Simulation summary

Sr$_{2}$Zr$_{3}$O$_{8}$ (C2/m, #12), (110) face, t$_{film}$ = 11.2 Å
functional: r2SCAN meta-GGA
calculated E$_{gap}$: 4.31 eV

Hf$_{2}$Ni$_{2}$AlSb (Fdd2, #43), substitutional Sc on the Hf site (Sc$_{Hf}$), substituted fraction x = 1/8
functional: DFT (PBEsol)
calculated widest band gap in the vicinity of the Fermi level: 0.479 eV
calculated E$_{LUMO}$ − E$_{HOMO}$: 0.000 eV

Zr$_{2}$CoS$_{4}$ (Cm, #8), substitutional P on the S site (P$_{S}$) (site 4 of 4), 5% P doping
functional: HSE06 hybrid DFT
net μ$_{spin}$ per cell: 6.032 Bohr magnetons
highest spin magnetic moment among all atomic sites: 1.881 Bohr magnetons

ytterbium vanadate (YbVO$_{4}$) (I4$_{1}$/amd, #141), (110) face, t$_{film}$ = 9.9 Å
functional: MS-PBEl
remark: 4f levels left out; 4f moments left out
highest spin magnetic moment among all atomic sites: 0.000 Bohr magnetons

LaPt$_{2}$Zn$_{2}$ (P2/m, #10), substitutional Ag on the Zn site (Ag$_{Zn}$), substituted fraction x = 1/12
functional: HISS
average DOS within approximately ±0.4 eV of the Fermi level: 0.364 states/eV per atom

Ge$_{2}$SbS$_{3}$ (P$\bar{1}$, #2), neutral vacant Sb site (Va$_{Sb}$), supercell size: 36 atoms, reference: pure elements
functional: PET-OMat-S (machine-learned potential)
remark: doubtful: it includes the strain energy of another functional's geometry
ΔE$_{f}$: -0.22 eV

La$_{3}$Zn$_{2}$ (I4/mmm, #139), (110) face, t$_{film}$ = 7.9 Å
functional: HSE06 hybrid DFT
E$_{vac}$ − E$_{F}$: 2.99 eV

chalcopyrite magnesium silicon diphosphide
functional: r²SCAN50
calculated widest band gap in the vicinity of the Fermi level: 4.096 eV
calculated E$_{LUMO}$ − E$_{HOMO}$: 4.096 eV
observed: band gap 2.03 eV (chalcopyrite, 298 K, pseudodirect, E perpendicular to c, photoconductivity)

β-molybdenum digermanide, (100) face, t$_{film}$ = 8.2 Å
functional: HSE06 hybrid DFT
E$_{vac}$ − E$_{F}$: 4.81 eV

Li$_{2}$ZnSiS$_{4}$ (I$\bar{4}$, #82), (100) face, t$_{film}$ = 11.1 Å
functional: DFT (PBEsol)
conduction band minimum below the vacuum level: 3.52 eV

Cs2TeCl4Br2 (I4/mmm), neutral Cl vacancy, 36-atom cell, from the pure elements
functional: r2SCAN meta-GGA
ΔE$_{f}$: 1.99 eV

bandylite (H$_{4}$CuBO$_{4}$Cl), substitutional Al on the B site (Al$_{B}$), substituted fraction x = 1/4
functional: B1WC
remark: doubtful
calculated widest band gap in the vicinity of the Fermi level: 2.751 eV

C15 TaCo2 (Fd-3m), Nb substituting for Co, 1 in 16
functional: r2SCAN meta-GGA
average DOS within approximately ±0.4 eV of the Fermi level: 1.031 states/eV per atom
electron spin polarization in an energy window around E$_{F}$: -1.91 %
net μ$_{spin}$ per cell: 23.9 Bohr magnetons
highest spin magnetic moment among all atomic sites: 1.561 Bohr magnetons

wolframite-type scandium orthotantalate, substitutional Al on the Sc site (Al$_{Sc}$), substituted fraction x = 1/4
functional: r2SCAN meta-GGA
substitutional energy: 2.14 eV

LaPdZn (P31m, #157), substitutional Y on the La site (Y$_{La}$), substituted fraction x = 1/9
functional: MACE-MPA-0 (machine-learned potential)
substitutional energy: -0.06 eV

L12 VCo$_{3}$, substitutional Ge on the vanadium site (Ge$_{V}$), substituted fraction x = 1/8
functional: r²SCAN+SOC
average DOS within approximately ±0.4 eV of the Fermi level: 0.832 states/eV per atom

ε-Fe$_{5}$Al$_{8}$, substitutional Pd on the Al site (Pd$_{Al}$) (12-fold site), substituted fraction x = 1/16
functional: r2SCAN meta-GGA
remark: doubtful
net μ$_{spin}$ per cell: 18.82 Bohr magnetons

NaNpCO$_{5}$ (Pmn2$_{1}$, #31), neutral vacant O site (Va$_{O}$) (site 1 of 4), 32 atoms per supercell
functional: r2SCAN meta-GGA
net μ$_{spin}$ per cell: 8 Bohr magnetons
highest spin magnetic moment among all atomic sites: 2.160 Bohr magnetons

Ca$_{4}$AuAg$_{2}$ (R$\bar{3}$m, #166)
functional: vdW-DF-cx
average DOS within approximately ±0.4 eV of the Fermi level: 0.682 states/eV per atom

InAl$_{2}$PAs$_{2}$ (P3m1, #156), substitutional Si on the Al site (Si$_{Al}$) (site 4 of 4), substituted fraction x = 1/16
functional: DFT-LDA
remark: doubtful: the moment doesn't fit the electron count, so bands are partly filled on this k-mesh
net μ$_{spin}$ per cell: 0.539 Bohr magnetons
highest spin magnetic moment among all atomic sites: 0.151 Bohr magnetons

ordered Ge$_{0.2}$Si$_{0.8}$ (I4$_{1}$/amd, #141), (001) face, 13.7-Å-thick slab passivated with hydrogen
functional: HSE06 hybrid DFT
conduction band minimum below the vacuum level: 3.67 eV

TaWGeSi$_{3}$ (P4mm, #99)
functional: TM
average DOS within approximately ±0.4 eV of the Fermi level: 0.235 states/eV per atom

TiNbMo$_{5}$ (Fmm2, #42)
functional: optPBE-vdW
average DOS within approximately ±0.2 eV of the Fermi level: 0.854 states/eV per atom

ordered Si$_{0.5}$Ge$_{0.5}$ (P1, #1), substitutional Bi on the Si site (Bi$_{Si}$) (site 6 of 7), substituted fraction x = 1/14
functional: r2SCAN meta-GGA
lattice parameter a: 3.972 angstrom
lattice parameter b: 6.849 angstrom
lattice parameter c: 11.87 angstrom
mean dopant-site bond length (CN = 4): 2.690 angstrom
ΔV/V (per-atom volumes): 2.799 %

HfAlC$_{2}$ (P4/mmm, #123), (110) face, t$_{film}$ = 9.0 Å
functional: HSE06 hybrid DFT
remark: doubtful: it includes the strain energy of another functional's geometry
surface energy per unit area: 1.31 J m-2

Ni6Co5Al (Immm)
functional: EAM (force field)
Voigt–Reuss–Hill shear modulus: 62.47 GPa
polycrystalline Young's modulus (Hill): 165.7 GPa
frequency of the highest optical mode at Γ in the computed cell: 334.3 1/cm
Poisson's ratio (Voigt–Reuss–Hill average): 0.326
longitudinal acoustic velocity (polycrystalline average): 5.434 km/s
polycrystalline transverse sound velocity: 2.760 km/s

molybdenum(IV) telluride (MoTe$_{2}$), 2D form
functional: HSE06+SOC
ionization energy: 5.10 eV

Fr5Br2I3 (C2/m), (110) surface, 5.1 Å film
functional: HSE12
calculated E$_{gap}$: 4.47 eV

BaMg3La2 (P4/mmm)
functional: PET-MAD-S 1.6 (machine-learned potential)
bulk elastic modulus: 25 GPa

Y$_{2}$Rh$_{3}$Cu (R$\bar{3}$m, #166), substitutional Au on the Cu site (Au$_{Cu}$), substituted fraction x = 1/4
functional: HISS
average DOS within approximately ±0.4 eV of the Fermi level: 0.549 states/eV per atom

Ga3Al4P4As3 (R3m), neutral Ga vacancy (site 3 of 3), 42-atom cell
functional: r2SCAN meta-GGA
calculated widest band gap in the vicinity of the Fermi level: 0.830 eV
calculated E$_{LUMO}$ − E$_{HOMO}$: 0.000 eV

PbMn$_{2}$Br$_{6}$ (C2/m, #12)
functional: DFT-LDA
heat of formation: -1.09 eV atom⁻¹